Calculated properties

At the transition-state theory with Eckart tunneling on PW6B95-D3(BJ)//ωB97X-D3(BJ) level, the gas-phase ligand-exchange reaction SiH$_{2}$I$_{2}$ + BH$_{3}$ → SiH$_{3}$I + BH$_{2}$I (remark: not checked against measurements) shows a log₁₀[k$_{∞}$(100 °C)/(cm³ molec⁻¹ s⁻¹)] of -17.4, a log₁₀[k$_{∞}$(200 °C)/(cm³ molec⁻¹ s⁻¹)] of -16.5, a log₁₀[k$_{∞}$(300 °C)/(cm³ molec⁻¹ s⁻¹)] of -16.0 and a log₁₀[k$_{∞}$(400 °C)/(cm³ molec⁻¹ s⁻¹)] of -15.5. At the HSE06 hybrid DFT level, the O-C pair (O$_\text{N}$–C$_\text{Si}$) in β-Si$_{3}$N$_{4}$ (P6$_{3}$/m) (lowest formation energy configuration for each q) (remark: the supercell may bias an open shell's anisotropy; not checked against measurements) shows a formation energy change ΔE$_{form}$ of the defect in charge state 0 for a -1.5% hydrostatic change in cell volume of -138 meV, a formation energy change ΔE$_{form}$ of the defect in charge state 0 for a +1.5% hydrostatic change in cell volume of 125 meV, a strain-induced shift in formation energy under -2% in-plane biaxial strain on (001), charge state q = 0 of -89 meV, a strain-induced shift in formation energy under +2% in-plane biaxial strain on (001), charge state q = 0 of -26 meV, a formation energy at -1% strain under [100] uniaxial stress relative to the unstrained crystal, charge state 0, energetically most favourable orientation of -113 meV and a formation energy at +1% strain under [100] uniaxial stress relative to the unstrained crystal, charge state 0, energetically most favourable orientation of -79 meV.